Computed values

Within r2SCAN, an O atom (bonded to 4 Zn; 2.75 Å from the defect) at an O vacancy holding one H (charge +1; as H on metal; the missing O was bonded to 1 In, 1 Ga and 2 Zn; nearest metals Ga at 1.9 Å, Zn at 2.0 Å, In at 2.1 Å, Zn at 2.6 Å and Ga at 3.5 Å) in InGaZnO$_4$ quenched into the amorphous state at 270 K ps⁻¹ (remark: not checked against measurements; a learned potential made the glass; without the cell's charged background, about 0.2 eV higher per unit of positive charge; with the core hole its sign may differ) is found to have an initial-state O 1s core-level binding energy shift relative to the O average in the defect-free film of -0.30 eV and an initial-state O 1s core-level binding energy shift relative to the same atom in the defect-free structure of -0.02 eV.